Simulation summary

## ordered As2S1.5Te1.5 (space group Cm)
PET-OMAD-S+D3(BJ) (machine-learned potential) results
ΔHf: -0.09 eV per atom

## Ga3Al5N7As (space group Cm), neutral Li at an interstitial site, supercell size: 32 atoms
v2-sregTM results
remark: doubtful: the cell may not be fully relaxed
average DOS within approximately ±0.4 eV of the Fermi level: 0.101 states/eV per atom

## BeAg2SnSe4 (beryllium silver tin selenide) (space group I-42m), Pb at the Sn position, substituted fraction x = 1/4
r2SCAN meta-GGA results
lattice parameter along the a axis: 5.587 Å
cell length c: 12.64 Å
doped-site bond distance d_avg, averaged over the 4 nearest neighbours: 2.707 Å
ΔV/V (per-atom volumes): 0.753 %

## FeGa intermetallic (space group R-3m), Au at the Fe position (site 1 of 3), substituted fraction x = 1/13
DFT (PBEsol) results
average DOS within approximately ±0.4 eV of the Fermi level: 0.732 states/eV per atom
spin polarization ratio near the Fermi energy: -43.78 %
total spin magnetic moment of the cell: 23.8 μ_B
maximum spin magnetic moment on a single atom: 2.271 μ_B

## GaBSb2 (space group R3m), Sn at the Ga position, 14.3% Sn doping
DFT-LDA results
average DOS within approximately ±0.4 eV of the Fermi level: 0.219 states/eV per atom

## Mg2PN3 (space group Cmc21), Ti at the Mg position, substituted fraction x = 1/12
r²SCAN+rVV10 results
energy of substitution: 1.39 eV

## TaNb5Mo6 intermetallic (space group C2/m), Mn at the Nb position (site 3 of 3), substituted fraction x = 1/10
HSE06 hybrid DFT results
remark: doubtful: it includes the strain energy of another functional's geometry
energy of substitution: 2.72 eV

## LuRhSn (space group P-62m)
PET-OMat-S (machine-learned potential) results
V/N: 20.4 Å^3/atom